First-principles data

niobium-doped WSe₂ with a dopant concentration of 10^20.55 cm⁻³, grown at 1100 °C and anion share 0.85 | Our DFT code (r2SCAN) | log10 of the hole concentration in cm⁻³: 20.55 | log10 of the solubility limit in cm⁻³: 20.96 | supersaturation in energy terms: -0.270 eV
CaPd3 (P63/mmc) | r2SCAN meta-GGA | ρ: 8.62 g cm⁻³ | E_coh per atom: 4.08 eV atom⁻¹ | N(EF): 0.85 per eV per atom
trigonal Pb₂MnO₆ (P312, No. 149) | r2SCAN+U | ρ: 8.53 g cm⁻³ | energy relative to competing phases: 102 meV atom⁻¹
(0 0 1)-oriented tetragonal Pt₅GaP surface (P4/mmm, No. 123) | r2SCAN+rVV10 | work function: 5.67 eV
beryllium-doped GaAs with a dopant concentration of 10^16.4 cm⁻³, annealed at 400 °C after growth at 500 °C, an anion share of 0.8 and a hydrogen partial pressure of 10^−1 bar | Our DFT code (r2SCAN) (remark: an upper limit) | log10 of the compensating charge density in e/cm³: 12
HoRhZn (Pnma) | r2SCAN meta-GGA (remark: 4f moments left out) | net spin moment: 0.00 μB/atom
20 nm Si with [As] = 5×10²⁰ cm⁻³ on a background of [B] = 1×10¹⁸ cm⁻³ (anneal: 1250 °C, 0.003 s, interstitial multiplier 5) | VASP (LDA) | Rs: 257 Ω/sq | electrically active surface concentration: 27.9 10¹⁹ cm⁻³
LiMgPdSn (F-43m), (110) surface | r2SCAN+rVV10 | specific surface energy: 1.05 J m-2
PtB (P63/mmc), (20-21) surface | DFT (PBE) | specific surface energy: 0.50 J m-2
rhombohedral arsenic telluride | r2SCAN meta-GGA | E_form: 0.03 eV atom⁻¹ [experiment: As2Te3 (C2/m): formation enthalpy = -38 kJ/mol]
tetragonal lithium gallate (I4₁/amd, No. 141) | r2SCAN meta-GGA | net spin moment: 0.00 μB/atom
ZnTe doped with lithium (10^18.85 cm⁻³) and sulfur (10^20.7 cm⁻³) at a growth temperature of 770 °C and an anion share of 0.96 | VASP (PBEsol with hybrid band edges) (remark: in holes, at the solubility limit) | log10 of the doping limit per cubic centimeter: 18.51
rhombohedral Sr₄MgRe₂O₁₂ (R-3, No. 148) | r2SCAN with spin-orbit coupling | VBM spin splitting (r2SCAN): 0.000 meV | Rashba spin-orbit coupling strength at the top of the valence band in r2SCAN: 0.00 eV Å | spin splitting at the bottom of the conduction band with the r2SCAN meta-GGA: 0.000 meV | r2SCAN Rashba coefficient αR at the CBM: 0.00 eV Å | valley splitting Δv of the valence band edge at the r²SCAN level: 0.000 meV
trigonal ScGeSbO₆ (P312, No. 149) | r2SCAN meta-GGA | ρ: 5.58 g cm⁻³ | energy relative to competing phases: 23 meV atom⁻¹ | E_coh per atom: 5.34 eV atom⁻¹
cubic ScMgAu₂ (Fm-3m, No. 225) | r2SCAN+rVV10 | ρ: 10.60 g cm⁻³ | E_coh per atom: 4.18 eV atom⁻¹ | N(EF): 0.457 per eV per atom
cubic Nd₆Cu₁₆Al₇ (Fm-3m, No. 225) | r2SCAN meta-GGA | E_form: -0.33 eV atom⁻¹